Relaxed structures from a DFT study of a regular As-As bond near the interface of Al2O3 on As-terminated GaAs(001)

They can include metastable forms and reference structures, such as a clean host or a free molecule. Learned potentials proposed many of the starting structures, and made any amorphous part.

A reaction's end (Al56As56Ga48H6O78), relaxed in r2SCAN:
244
Lattice="11.3358 0 0 0 11.3358 0 -0.0883 -0.3394 31.3893" pbc="T T T"
As 9.902 3.729 0.127
As 3.735 3.529 0.254
As 1.147 6.506 0.3
As 7.498 7.282 0.326
H 3.251 8.351 0.325
As 0.868 0.361 0.385
As 7.022 0.853 0.373
H 0.098 5.47 0.635
As 10.337 10.008 0.579
H 5.971 11.123 0.604
As 4.235 9.455 0.7
Ga 8.476 5.349 1.54
Ga 5.574 2.532 1.585
Ga 11.265 2.416 1.707
Ga 2.772 5.229 1.699
Ga 0.035 8.07 1.818
Ga 5.839 8.072 1.918
Ga 2.681 10.909 1.932
Ga 8.524 11.073 1.964
As 7.059 3.909 3.028
As 4.199 1.09 3.128
As 4.242 6.645 3.141
As 9.852 6.684 3.144
As 1.362 3.828 3.156
As 9.937 1.128 3.315
As 1.378 9.443 3.333
As 7.124 9.584 3.316
Ga 2.789 2.451 4.597
Ga 8.431 2.552 4.595
Ga 5.65 5.25 4.555
Ga 11.278 5.26 4.567
Ga 2.868 8.038 4.649
Ga 5.609 11.01 4.602
Ga 8.493 8.089 4.655
Ga 11.309 10.943 4.684
As 7.043 1.084 6.01
As 4.222 3.865 6.006
As 9.866 3.905 6.043
As 1.388 6.648 6.016
As 7.036 6.678 6.024
As 4.231 9.548 6.024
As 1.406 1.035 6.053
As 9.89 9.523 6.066
Ga 5.629 2.474 7.444
Ga 11.295 2.454 7.44
Ga -0.005 8.099 7.439
Ga 5.644 8.132 7.439
Ga 8.455 10.973 7.438
Ga 2.809 5.267 7.453
Ga 8.458 5.304 7.471
Ga 2.815 10.95 7.469
As 9.88 1.042 8.864
As 4.234 1.051 8.869
As 1.378 3.859 8.87
As 7.04 3.88 8.873
As 4.217 6.722 8.856
As 9.893 6.719 8.864
As 1.389 9.518 8.863
As 7.054 9.549 8.865
Ga 2.807 2.455 10.293
Ga 8.46 2.465 10.287
Ga 5.641 5.323 10.28
Ga 11.29 5.285 10.278
Ga 2.802 8.122 10.299
Ga 8.478 8.132 10.285
Ga 11.292 10.926 10.27
Ga 5.658 10.988 10.29
As 1.381 1.004 11.666
As 7.083 1.047 11.735
As 4.225 3.918 11.688
As 9.833 3.919 11.702
As 1.377 6.683 11.703
As 7.074 6.713 11.718
As 9.864 9.538 11.723
As 4.226 9.576 11.68
Ga 11.245 2.424 13.001
Ga 5.684 2.545 13.09
Ga 11.255 8.063 13.103
Ga 5.673 8.193 13.071
Ga 2.823 10.976 13.13
Ga 2.795 5.289 13.151
Ga 8.44 5.308 13.231
Ga 8.486 10.96 13.202
As 1.348 3.749 14.424
As 9.943 1.073 14.536
As 4.253 1.166 14.467
As 4.279 6.791 14.494
As 1.37 9.472 14.457
As 7.027 9.524 14.604
As 7.026 3.871 14.675
As 9.897 6.708 14.658
Ga 11.22 5.016 15.9
Ga 2.822 8.159 15.918
Ga 0.103 10.96 15.899
Ga 5.653 11.118 15.897
Ga 2.792 2.475 15.972
Ga 5.479 5.292 16.017
Ga 8.525 2.417 16.076
Ga 8.527 8.208 16.114
As 1.914 6.041 17.009
As 9.567 10.131 17.139
As 3.695 10.187 17.151
As 1.846 0.602 17.387
As 3.695 4.316 17.429
As 7.03 1.011 17.539
As 10.11 3.581 17.502
As 7.035 6.682 17.498
H 5.932 2.098 17.708
H 1.427 6.263 18.43
Al 8.689 5.212 18.585
Al 10.034 9.853 19.411
Al 4.241 10.27 19.498
O 9.732 6.122 19.679
Al 6.394 7.401 19.719
O 10.899 8.341 19.957
O 5.07 8.743 20.018
O 5.308 0.296 20.096
O 8.409 10.149 20.127
O 8.178 4.352 20.158
O 2.238 7.511 20.224
O 2.576 10.326 20.181
Al 7.265 0.14 20.288
O 2.73 1.997 20.277
Al 1.479 0.581 20.416
O 5.475 3.255 20.43
O 5.127 6.265 20.448
Al 1.191 9.088 20.389
O 0.06 10.667 20.408
O 8.25 1.616 20.564
Al 4.445 1.8 20.587
O 0.259 1.974 20.608
O 0.352 4.643 20.616
Al 3.943 7.562 20.703
Al 7.239 3.081 20.826
O 2.84 4.697 20.799
Al 1.545 5.927 20.765
O 7.743 7.759 20.787
Al 1.533 3.281 20.936
Al 9.884 4.771 20.916
Al 9.59 7.434 20.907
Al 4.59 4.708 21.137
Al 9.982 1.673 21.284
Al 7.87 9.251 21.863
O 9.693 3.284 22.065
O 7.201 10.937 22.127
O 9.734 6.074 22.161
O 9.604 8.914 22.15
O 1.064 9.07 22.165
O 1.772 0.631 22.291
O 4.419 1.69 22.361
O 3.766 7.726 22.439
Al 10.932 10.135 22.386
O 10.14 0.416 22.497
O 1.324 6.385 22.489
O 7.007 2.91 22.607
O 1.484 3.458 22.879
O 4.846 4.549 22.852
Al 3.401 0.395 23.029
Al 2.071 7.926 23.013
O 4.137 10.248 22.974
O 6.683 8.536 23.169
Al 4.94 8.814 23.27
Al 8.573 3.079 23.421
Al 5.458 2.589 23.475
Al 1.355 1.818 23.575
Al 1.309 5.077 23.68
Al 7.514 0.237 23.761
Al 9.53 5.965 23.882
O 8.643 1.566 24.236
O 11.204 10.347 24.189
O 6.037 0.941 24.437
O 8.495 4.536 24.36
Al 10.053 0.429 24.534
O 2.755 1.153 24.502
O 8.75 7.413 24.469
O -0.031 1.829 24.605
Al 4.599 5.07 24.58
O 11.097 5.398 24.628
O 2.754 5.619 24.572
O 8.652 10.435 24.582
O 2.056 8.495 24.668
Al 6.733 7.692 24.833
O 4.925 8.259 24.944
O 4.941 3.332 24.953
O 6.281 5.956 25.015
Al 9.112 8.907 25.36
Al 0.779 9.533 25.398
Al 7.501 4.924 25.824
Al 3.484 9.035 25.809
O 4.276 10.613 25.997
Al 5.65 0.373 26.093
Al 2.88 0.572 26.192
O 7.564 8.546 26.28
O 10.728 8.767 26.299
Al -0.011 2.009 26.387
Al 2.724 6.053 26.355
O 1.924 10.373 26.37
O 10.307 0.54 26.486
O 4.141 5.058 26.478
Al 10.82 5.167 26.45
O 8.989 5.642 26.611
Al 4.723 3.404 26.729
O 1.715 1.906 26.804
O 4.463 1.538 26.877
O 10.617 3.508 26.941
O 6.565 3.864 26.945
O 3.147 7.696 26.942
O 1.127 5.649 26.953
O 6.953 0.073 27.129
Al 7.694 8.473 28.019
Al 11.101 8.716 28.123
Al 10.33 0.339 28.255
O 3.699 3.195 28.417
Al 8.829 5.693 28.391
Al 1.768 2.426 28.539
O 7.434 6.782 28.5
O 9.395 8.661 28.636
O 0.203 10.378 28.638
O 11.186 1.817 28.689
Al 6.81 3.626 28.715
O 10.545 5.542 28.666
O 1.028 7.648 28.695
Al 2.961 7.742 28.729
Al 4.428 1.445 28.805
Al 6.926 0.212 28.875
Al 10.556 3.576 28.943
O 8.499 4.038 28.9
Al 1.043 5.778 28.902
O 6.187 2.027 29.012
O 8.847 0.052 29.139
O 2.639 0.935 29.066
O 1.052 3.934 29.12
O 2.903 5.937 29.082
O 5.111 -0.169 29.186
O 4.854 7.828 29.216
O 5.651 4.907 29.346
O 2.937 9.482 29.259
O 7.096 9.548 29.307
Al 1.749 10.779 29.519
Al 3.902 4.529 29.63
Al 6.094 6.607 29.716
Al 4.724 9.558 29.767
Al 8.792 9.796 30.001
H 8.736 2.329 31.332

A reaction's end (Al56As56Ga48H6O78), relaxed in r2SCAN:
244
Lattice="11.3358 0 0 0 11.3358 0 -0.0883 -0.3394 31.3893" pbc="T T T"
As 9.68 3.374 0.086
H 8.219 7.765 0.213
As 3.711 3.565 0.279
As 1.147 6.528 0.284
As 1.057 0.417 0.417
As 7.145 6.747 0.504
As 10.525 10.132 0.474
H 0.079 5.486 0.557
As 4.944 10.148 0.67
As 6.639 0.601 0.914
Ga 11.275 2.467 1.639
Ga 8.671 5.037 1.588
Ga 2.738 5.278 1.708
Ga 5.438 2.636 1.753
Ga 0.09 8.147 1.776
Ga 2.88 10.981 1.905
Ga 5.831 8.222 1.978
Ga 8.716 10.95 1.999
As 7.092 3.871 3.118
As 4.239 6.726 3.119
As 9.899 6.692 3.096
As 1.377 3.839 3.17
As 4.196 1.149 3.307
As 10.011 1.148 3.321
As 1.516 9.474 3.274
As 7.256 9.547 3.403
Ga 5.687 5.317 4.546
Ga 8.476 2.505 4.649
Ga 11.314 5.288 4.558
Ga 0.066 10.954 4.648
Ga 2.763 2.518 4.7
Ga 8.594 8.024 4.713
Ga 2.891 8.062 4.68
Ga 5.688 11.014 4.657
As 4.264 3.928 6.026
As 9.905 3.919 6.048
As 1.418 6.662 6.034
As 4.278 9.553 6.049
As 1.421 1.042 6.101
As 7.101 1.07 6.075
As 7.075 6.681 6.062
As 9.984 9.526 6.061
Ga 5.664 2.5 7.455
Ga 11.312 2.469 7.468
Ga 2.843 5.297 7.482
Ga 8.495 5.293 7.494
Ga 0.045 8.108 7.467
Ga 5.687 8.144 7.47
Ga 2.86 10.962 7.492
Ga 8.53 10.952 7.461
As 9.915 1.048 8.894
As 4.272 1.072 8.881
As 1.412 3.871 8.884
As 7.074 3.884 8.898
As 4.253 6.74 8.885
As 9.927 6.726 8.876
As 1.435 9.528 8.887
As 7.105 9.552 8.886
Ga 2.837 2.466 10.307
Ga 8.488 2.464 10.311
Ga -0.015 5.292 10.291
Ga 5.672 5.33 10.299
Ga 2.838 8.135 10.326
Ga 8.514 8.128 10.306
Ga -0.004 10.933 10.29
Ga 5.699 11.001 10.296
As 1.415 1.014 11.682
As 4.253 3.926 11.703
As 9.862 3.926 11.714
As 1.405 6.689 11.715
As 7.104 6.717 11.736
As 9.895 9.543 11.736
As 4.263 9.591 11.691
As 7.11 1.052 11.754
Ga 11.271 2.429 13.012
Ga 5.707 2.55 13.104
Ga 11.28 8.065 13.114
Ga 5.7 8.198 13.08
Ga 2.854 10.984 13.143
Ga 2.818 5.294 13.161
Ga 8.467 5.309 13.245
Ga 8.512 10.961 13.213
As 1.371 3.754 14.433
As 9.966 1.077 14.541
As 4.276 1.173 14.48
As 4.299 6.797 14.498
As 1.395 9.475 14.46
As 7.048 9.528 14.612
As 7.048 3.874 14.685
As 9.92 6.713 14.669
Ga 11.239 5.019 15.906
Ga 2.841 8.162 15.923
Ga 0.122 10.959 15.898
Ga 5.67 11.117 15.905
Ga 2.81 2.478 15.982
Ga 5.495 5.296 16.019
Ga 8.545 2.416 16.082
Ga 8.543 8.212 16.12
As 1.932 6.044 17.012
As 9.581 10.137 17.135
As 3.708 10.188 17.153
As 1.858 0.601 17.385
As 3.713 4.322 17.434
As 7.044 1.012 17.543
As 10.126 3.585 17.504
As 7.038 6.69 17.496
H 5.946 2.1 17.709
H 1.447 6.27 18.431
Al 8.688 5.211 18.571
Al 10.026 9.847 19.407
Al 4.228 10.27 19.503
O 9.724 6.119 19.67
Al 6.379 7.401 19.713
O 10.889 8.334 19.953
O 5.058 8.744 20.022
O 5.29 0.303 20.085
O 8.172 4.343 20.135
O 8.396 10.141 20.111
O 2.701 1.994 20.249
O 2.223 7.507 20.227
O 2.56 10.319 20.175
Al 7.252 0.135 20.271
Al 1.458 0.575 20.406
O 5.459 3.259 20.407
O 5.108 6.269 20.439
Al 1.176 9.083 20.391
O 0.047 10.66 20.403
O 8.235 1.61 20.563
Al 4.418 1.808 20.557
O 0.236 1.967 20.6
O 0.338 4.637 20.607
Al 3.927 7.567 20.707
Al 7.225 3.08 20.802
O 2.822 4.689 20.793
Al 1.53 5.921 20.763
O 7.73 7.75 20.781
Al 1.512 3.273 20.927
Al 9.872 4.761 20.903
Al 9.578 7.427 20.899
Al 4.572 4.709 21.116
Al 9.964 1.664 21.284
Al 7.855 9.245 21.849
O 9.678 3.277 22.059
O 9.725 6.062 22.148
O 9.588 8.907 22.138
O 7.183 10.926 22.104
O 1.048 9.065 22.169
O 1.748 0.624 22.277
O 4.364 1.728 22.328
O 3.746 7.73 22.443
Al 10.913 10.122 22.391
O 10.131 0.405 22.497
O 1.311 6.376 22.488
O 6.987 2.942 22.58
O 4.824 4.559 22.835
O 1.456 3.447 22.876
O 4.132 10.264 22.935
Al 3.385 0.409 23.012
Al 2.05 7.919 23.02
O 6.661 8.532 23.156
Al 4.919 8.827 23.263
Al 5.419 2.637 23.423
Al 8.548 3.075 23.407
Al 1.311 1.802 23.563
Al 7.476 0.235 23.738
Al 1.298 5.065 23.678
Al 9.529 5.952 23.868
O 8.606 1.557 24.215
O 11.156 10.308 24.206
O 5.97 0.968 24.32
O 8.493 4.528 24.358
O 8.755 7.404 24.44
Al 10.009 0.409 24.534
O 2.714 1.146 24.488
O -0.069 1.794 24.605
Al 4.579 5.087 24.572
O 11.088 5.382 24.621
O 2.732 5.621 24.582
O 8.616 10.421 24.551
O 2.028 8.487 24.677
Al 6.72 7.683 24.806
O 4.92 3.35 24.928
O 4.905 8.258 24.935
O 6.275 5.951 25.004
Al 9.108 8.899 25.33
Al 0.745 9.515 25.424
Al 7.497 4.914 25.814
Al 3.458 9.025 25.806
O 4.224 10.62 25.934
Al 5.568 0.413 25.956
Al 2.82 0.567 26.178
O 7.564 8.505 26.249
O 10.692 8.761 26.332
Al -0.068 1.992 26.387
Al 10.809 5.129 26.436
Al 2.702 6.053 26.377
O 1.891 10.36 26.392
O 10.259 0.521 26.513
O 4.133 5.073 26.474
O 8.981 5.643 26.62
Al 4.705 3.415 26.702
O 4.419 1.554 26.805
O 1.66 1.885 26.801
O 6.97 0.147 26.854
O 10.592 3.491 26.941
O 6.554 3.849 26.919
O 1.096 5.646 26.965
O 3.139 7.702 26.966
Al 7.697 8.417 27.975
Al 11.066 8.721 28.169
Al 10.282 0.322 28.294
O 3.702 3.176 28.393
Al 8.834 5.648 28.398
Al 1.687 2.377 28.542
Al 6.888 0.163 28.568
O 7.456 6.763 28.581
Al 4.404 1.44 28.721
O 11.151 1.795 28.725
Al 6.807 3.571 28.685
O 10.526 5.518 28.747
O 1.009 7.649 28.709
O 9.344 8.673 28.674
O 0.195 10.38 28.673
Al 2.943 7.731 28.763
O 6.204 1.959 28.95
O 8.471 4.015 28.891
Al 1.018 5.761 28.917
O 5.091 -0.172 28.96
O 2.633 0.919 29.03
O 6.912 9.566 29.035
O 8.721 0.027 29.104
Al 10.526 3.552 29.104
O 1.046 3.907 29.147
O 2.883 5.912 29.056
O 5.623 4.842 29.297
O 4.832 7.753 29.276
O 2.996 9.448 29.344
Al 1.787 10.751 29.535
Al 3.868 4.496 29.603
Al 4.892 9.546 29.63
Al 6.05 6.521 29.675
Al 8.676 9.79 30.038
H 6.866 0.47 30.84
H 7.863 9.265 31.298

A reaction's end (Al56As56Ga48H6O78), relaxed in r2SCAN:
244
Lattice="11.3358 0 0 0 11.3358 0 -0.0883 -0.3394 31.3893" pbc="T T T"
As 9.999 3.84 0.148
As 3.677 3.529 0.277
As 1.228 6.624 0.304
As 7.476 7.279 0.342
As 0.815 0.374 0.384
As 7.293 1.298 0.446
H 0.16 5.573 0.533
As 10.277 10.025 0.599
As 4.47 9.785 0.79
H 5.431 10.856 1.212
Ga 5.511 2.544 1.636
Ga 8.488 5.368 1.562
Ga 11.265 2.467 1.734
Ga 2.753 5.26 1.714
Ga 0.019 8.093 1.835
Ga 5.808 8.064 1.923
Ga 2.614 10.933 1.94
Ga 8.464 11.123 1.977
As 7.035 3.941 3.049
As 4.131 1.116 3.178
As 1.356 3.868 3.191
As 4.22 6.667 3.156
As 9.842 6.711 3.167
As 9.925 1.153 3.324
As 7.098 9.593 3.328
As 1.348 9.465 3.354
Ga 2.775 2.502 4.646
Ga 8.415 2.579 4.605
Ga 5.651 5.295 4.576
Ga 11.264 5.29 4.594
Ga 5.581 11.028 4.615
Ga 2.85 8.065 4.664
Ga 8.494 8.132 4.673
Ga 11.298 10.984 4.703
As 7.026 1.104 6.017
As 4.223 3.91 6.034
As 1.377 6.675 6.037
As 7.033 6.718 6.043
As 4.212 9.569 6.045
As 1.391 1.069 6.081
As 9.849 3.927 6.06
As 9.886 9.558 6.088
Ga 5.621 2.497 7.457
Ga 11.275 2.48 7.462
Ga 2.799 5.297 7.477
Ga 8.445 5.329 7.485
Ga -0.015 8.125 7.458
Ga 5.631 8.158 7.457
Ga 2.8 10.975 7.488
Ga 8.439 10.999 7.452
As 4.226 1.073 8.883
As 9.864 1.064 8.883
As 1.367 3.882 8.886
As 7.031 3.9 8.888
As 4.208 6.746 8.877
As 9.883 6.74 8.878
As 1.379 9.54 8.883
As 7.043 9.573 8.881
Ga 2.796 2.474 10.305
Ga 8.448 2.485 10.304
Ga 5.63 5.34 10.294
Ga 11.279 5.305 10.293
Ga 2.792 8.144 10.317
Ga 8.466 8.149 10.296
Ga 11.278 10.945 10.284
Ga 5.647 11.009 10.304
As 1.372 1.02 11.678
As 4.216 3.933 11.701
As 9.824 3.935 11.717
As 1.369 6.698 11.717
As 7.065 6.728 11.731
As 4.218 9.594 11.695
As 9.853 9.552 11.735
As 7.073 1.063 11.75
Ga 11.236 2.437 13.012
Ga 5.673 2.558 13.103
Ga 11.245 8.076 13.113
Ga 5.663 8.205 13.081
Ga 2.813 10.992 13.142
Ga 2.786 5.302 13.162
Ga 8.43 5.32 13.242
Ga 8.476 10.972 13.211
As 1.342 3.758 14.434
As 9.936 1.082 14.543
As 4.243 1.179 14.481
As 4.271 6.8 14.504
As 1.363 9.482 14.465
As 7.019 9.532 14.613
As 7.018 3.88 14.686
As 9.89 6.717 14.667
Ga 11.212 5.024 15.906
Ga 2.813 8.167 15.924
Ga 0.096 10.967 15.904
Ga 5.645 11.125 15.902
Ga 2.783 2.485 15.987
Ga 5.47 5.299 16.026
Ga 8.519 2.422 16.082
Ga 8.521 8.215 16.119
As 1.903 6.05 17.017
As 9.563 10.135 17.144
As 3.689 10.189 17.154
As 1.838 0.603 17.398
As 3.685 4.329 17.441
As 7.027 1.01 17.545
As 10.112 3.577 17.504
As 7.037 6.68 17.501
H 5.93 2.096 17.724
H 1.412 6.273 18.435
Al 8.691 5.205 18.584
Al 10.038 9.837 19.408
Al 4.243 10.253 19.498
O 9.735 6.11 19.679
Al 6.399 7.386 19.721
O 10.904 8.326 19.955
O 5.071 8.725 20.018
O 5.309 0.279 20.094
O 8.411 10.129 20.123
O 8.18 4.339 20.154
O 2.241 7.494 20.228
O 2.577 10.309 20.177
Al 7.269 0.123 20.279
O 2.73 1.985 20.265
Al 1.48 0.568 20.398
O 5.477 3.239 20.423
Al 1.195 9.071 20.388
O 0.061 10.651 20.409
O 5.133 6.248 20.453
O 8.255 1.599 20.557
Al 4.444 1.785 20.576
O 0.26 1.96 20.601
O 0.355 4.628 20.613
Al 3.947 7.543 20.703
Al 7.243 3.064 20.814
O 2.843 4.682 20.801
Al 1.547 5.911 20.768
O 7.748 7.741 20.79
Al 1.535 3.266 20.93
Al 9.887 4.755 20.912
Al 9.596 7.419 20.908
Al 4.593 4.69 21.133
Al 9.985 1.658 21.276
Al 7.876 9.235 21.859
O 9.695 3.267 22.061
O 9.611 8.899 22.149
O 7.205 10.918 22.119
O 9.739 6.054 22.16
O 1.068 9.053 22.164
O 1.773 0.613 22.277
O 4.408 1.68 22.349
O 3.771 7.706 22.439
Al 10.938 10.124 22.379
O 10.141 0.403 22.493
O 1.327 6.366 22.494
O 7.011 2.894 22.594
O 1.486 3.44 22.876
O 4.848 4.517 22.851
Al 3.401 0.377 23.018
Al 2.076 7.908 23.009
O 4.141 10.229 22.96
O 6.689 8.518 23.169
Al 4.946 8.797 23.265
Al 8.573 3.057 23.413
Al 5.455 2.584 23.452
Al 1.351 1.797 23.56
Al 1.313 5.056 23.684
Al 7.517 0.217 23.751
Al 9.532 5.937 23.88
O 8.64 1.546 24.234
O 11.217 10.341 24.181
O 6.025 0.922 24.392
O 8.496 4.509 24.361
Al 10.054 0.411 24.527
O 2.745 1.127 24.494
O 8.749 7.385 24.464
O -0.031 1.814 24.597
Al 4.604 5.042 24.582
O 11.097 5.371 24.629
O 2.763 5.594 24.575
O 8.66 10.411 24.57
O 2.061 8.475 24.666
Al 6.738 7.66 24.826
O 4.931 8.231 24.937
O 4.961 3.306 24.952
O 6.284 5.925 25.017
Al 9.11 8.883 25.35
Al 0.782 9.516 25.389
Al 7.5 4.888 25.828
Al 3.489 8.996 25.8
Al 5.626 0.346 26.03
O 4.256 10.585 25.96
Al 2.863 0.539 26.182
O 7.57 8.508 26.279
O 10.729 8.748 26.281
Al -0.005 1.992 26.374
Al 2.737 6.022 26.363
O 1.911 10.346 26.386
O 10.313 0.527 26.489
O 4.149 5.022 26.48
Al 10.818 5.137 26.452
O 8.984 5.608 26.617
Al 4.735 3.37 26.729
O 1.713 1.872 26.814
O 4.46 1.502 26.852
O 10.625 3.479 26.949
O 1.132 5.617 26.937
O 3.168 7.67 26.949
O 6.966 0.026 27.008
O 6.572 3.826 26.958
Al 7.709 8.412 28.014
Al 11.115 8.688 28.099
Al 10.335 0.327 28.258
O 3.724 3.143 28.421
Al 8.83 5.648 28.399
O 7.428 6.737 28.515
Al 1.772 2.384 28.554
O 9.414 8.6 28.621
O 0.191 10.349 28.649
Al 6.936 0.13 28.735
O 11.192 1.794 28.723
Al 6.822 3.564 28.731
O 10.553 5.516 28.654
O 1.036 7.615 28.662
Al 2.959 7.705 28.738
Al 4.437 1.385 28.772
O 8.509 3.994 28.913
Al 1.055 5.748 28.87
O 6.21 1.939 28.976
Al 10.575 3.558 28.962
O 5.126 -0.246 29.092
O 8.829 0.02 29.105
O 2.649 0.887 29.074
O 1.074 3.912 29.11
O 2.912 5.894 29.051
O 4.837 7.794 29.273
O 2.909 9.43 29.326
O 7.135 9.535 29.27
O 5.66 4.851 29.366
Al 3.901 4.483 29.635
Al 1.731 10.749 29.553
Al 6.088 6.561 29.74
Al 4.689 9.532 29.79
Al 8.833 9.75 29.962
H 6.36 -0.111 31.168
H 8.836 2.433 31.326

A reaction's end (Al56As56Ga48H6O78), relaxed in r2SCAN:
244
Lattice="11.3358 0 0 0 11.3358 0 -0.0883 -0.3394 31.3893" pbc="T T T"
As 9.629 3.484 0.08
As 1.127 6.607 0.294
As 7.534 7.316 0.319
As 0.875 0.416 0.36
As 3.629 3.737 0.386
H 0.075 5.534 0.526
As 10.309 10.057 0.563
As 4.873 10.182 0.72
As 6.573 0.641 0.927
Ga 8.588 5.312 1.424
Ga 11.179 2.564 1.655
Ga 5.375 2.756 1.813
Ga 2.677 5.424 1.796
Ga 0.019 8.119 1.836
Ga 5.906 8.22 1.887
Ga 2.757 11.039 1.88
Ga 8.579 10.994 2.093
As 7.086 4.021 3.046
As 9.837 6.716 3.15
As 4.25 6.823 3.117
As 1.314 3.91 3.193
As 4.117 1.197 3.29
As 9.948 1.202 3.319
As 1.44 9.527 3.271
As 7.149 9.581 3.462
Ga 5.652 5.374 4.538
Ga 8.42 2.61 4.609
Ga 11.261 5.336 4.601
Ga 2.71 2.582 4.702
Ga 2.865 8.139 4.668
Ga 8.543 8.084 4.74
Ga 0.006 11.011 4.66
Ga 5.605 11.076 4.677
As 7.051 1.154 6.046
As 4.227 3.984 6.02
As 1.395 6.725 6.029
As 1.374 1.096 6.105
As 9.851 3.964 6.068
As 7.029 6.726 6.079
As 4.218 9.617 6.075
As 9.938 9.583 6.077
Ga 8.478 11.025 7.448
Ga 11.266 2.515 7.477
Ga 5.622 2.558 7.455
Ga 8.448 5.341 7.51
Ga 2.808 5.353 7.48
Ga 0.014 8.161 7.469
Ga 5.64 8.195 7.476
Ga 2.805 11.022 7.511
As 4.236 1.125 8.885
As 9.871 1.093 8.9
As 1.377 3.921 8.881
As 7.033 3.928 8.911
As 4.216 6.785 8.894
As 9.896 6.772 8.877
As 1.394 9.575 8.901
As 7.066 9.609 8.879
Ga 2.802 2.516 10.309
Ga 8.45 2.508 10.32
Ga 11.288 5.337 10.294
Ga 5.636 5.375 10.308
Ga 2.803 8.179 10.335
Ga 8.48 8.179 10.298
Ga 5.663 11.048 10.298
Ga 11.289 10.976 10.298
As 1.384 1.055 11.68
As 4.222 3.966 11.709
As 9.834 3.965 11.718
As 1.377 6.727 11.722
As 7.077 6.761 11.734
As 4.235 9.633 11.696
As 9.863 9.58 11.74
As 7.079 1.089 11.762
Ga 11.243 2.465 13.016
Ga 5.677 2.586 13.11
Ga 11.252 8.102 13.118
Ga 5.675 8.237 13.083
Ga 2.825 11.025 13.143
Ga 2.793 5.33 13.17
Ga 8.439 5.348 13.244
Ga 8.483 10.993 13.218
As 1.35 3.782 14.437
As 9.945 1.103 14.543
As 4.25 1.207 14.487
As 4.283 6.829 14.502
As 1.374 9.509 14.46
As 7.028 9.556 14.621
As 7.027 3.906 14.686
As 9.897 6.742 14.67
Ga 11.217 5.047 15.905
Ga 2.821 8.193 15.92
Ga 0.104 10.987 15.905
Ga 5.652 11.15 15.905
Ga 2.787 2.509 15.995
Ga 5.478 5.324 16.025
Ga 8.524 2.441 16.08
Ga 8.529 8.236 16.126
As 1.905 6.081 17.008
As 9.572 10.156 17.147
As 3.699 10.209 17.153
As 1.844 0.619 17.4
As 3.687 4.36 17.44
As 7.032 1.033 17.545
As 10.126 3.587 17.496
As 7.049 6.687 17.503
H 5.935 2.119 17.72
H 1.415 6.312 18.422
Al 8.697 5.199 18.583
Al 10.037 9.828 19.409
Al 4.244 10.244 19.501
O 9.74 6.097 19.683
Al 6.398 7.378 19.724
O 10.902 8.314 19.949
O 5.068 8.714 20.016
O 5.312 0.271 20.094
O 8.185 4.323 20.145
O 8.407 10.114 20.118
O 2.24 7.475 20.231
O 2.574 10.292 20.168
Al 7.267 0.108 20.292
O 2.727 1.972 20.256
Al 1.479 0.553 20.398
O 5.477 3.231 20.419
Al 1.194 9.055 20.386
O 0.062 10.636 20.409
O 5.134 6.239 20.454
O 8.254 1.584 20.561
Al 4.442 1.777 20.572
O 0.258 1.945 20.602
O 0.358 4.613 20.615
Al 3.946 7.533 20.706
Al 7.244 3.052 20.808
O 2.846 4.666 20.805
Al 1.551 5.893 20.779
O 7.749 7.725 20.792
Al 1.536 3.249 20.931
Al 9.889 4.739 20.913
Al 9.598 7.404 20.91
Al 4.595 4.68 21.135
Al 9.984 1.642 21.28
Al 7.877 9.217 21.862
O 9.694 3.252 22.062
O 9.613 8.883 22.145
O 7.205 10.897 22.118
O 9.742 6.037 22.162
O 1.069 9.033 22.163
O 1.775 0.594 22.271
O 4.392 1.682 22.342
O 3.769 7.692 22.442
Al 10.941 10.106 22.378
O 10.141 0.383 22.49
O 1.333 6.347 22.503
O 7.008 2.891 22.587
O 1.489 3.42 22.877
O 4.847 4.511 22.854
O 4.154 10.22 22.928
Al 3.406 0.364 23.016
Al 2.075 7.893 23.015
O 6.686 8.499 23.167
Al 4.944 8.786 23.265
Al 5.447 2.582 23.442
Al 8.568 3.038 23.413
Al 1.347 1.774 23.557
Al 1.32 5.034 23.69
Al 7.508 0.198 23.753
Al 9.537 5.912 23.882
O 8.632 1.523 24.228
O 11.217 10.317 24.181
O 6.002 0.915 24.348
O 8.497 4.488 24.365
Al 10.047 0.385 24.517
O 2.734 1.099 24.492
O 8.751 7.362 24.452
O 8.662 10.383 24.548
O -0.043 1.786 24.583
Al 4.603 5.027 24.592
O 11.103 5.342 24.627
O 2.763 5.577 24.591
O 2.062 8.464 24.672
Al 6.739 7.636 24.817
O 4.958 3.294 24.949
O 4.929 8.211 24.935
O 6.285 5.904 25.029
Al 9.114 8.86 25.335
Al 0.779 9.502 25.398
Al 7.507 4.866 25.838
Al 3.488 8.969 25.806
O 4.236 10.569 25.924
Al 5.6 0.335 25.979
Al 2.845 0.524 26.188
O 7.574 8.48 26.266
O 10.725 8.722 26.281
Al -0.024 1.972 26.359
Al 10.822 5.085 26.447
Al 2.731 5.995 26.384
O 1.899 10.327 26.411
O 10.313 0.492 26.486
O 4.141 4.993 26.5
O 9.004 5.597 26.612
Al 4.739 3.345 26.731
O 4.454 1.487 26.828
O 1.698 1.872 26.795
O 7.009 0.016 26.863
O 10.612 3.443 26.942
O 6.567 3.799 26.955
O 1.124 5.584 26.953
O 3.172 7.648 26.965
Al 7.717 8.346 27.992
Al 11.113 8.645 28.099
Al 10.332 0.288 28.257
Al 8.845 5.612 28.393
O 3.783 3.096 28.467
O 7.427 6.684 28.499
Al 6.957 0.084 28.579
Al 1.702 2.319 28.551
O 9.409 8.551 28.623
Al 4.448 1.327 28.746
O 11.187 1.748 28.732
Al 6.832 3.511 28.722
O 10.551 5.477 28.71
O 1.041 7.585 28.67
O 0.182 10.302 28.658
Al 2.961 7.67 28.762
O 6.273 1.858 28.941
O 8.502 3.968 28.869
Al 1.044 5.702 28.884
O 5.153 11.004 28.873
O 2.627 0.826 28.988
O 8.801 -0.032 29.079
Al 10.537 3.512 29.095
O 1.066 3.862 29.143
O 2.905 5.858 29.053
O 7.112 9.49 29.214
O 4.847 7.737 29.295
O 5.684 4.806 29.394
O 2.95 9.385 29.381
Al 1.744 10.696 29.534
Al 3.915 4.469 29.634
Al 4.782 9.5 29.712
Al 6.114 6.519 29.752
Al 8.801 9.693 29.951
H 4.595 0.927 30.63
H 4.142 1.541 30.758
H 6.88 0.431 30.858
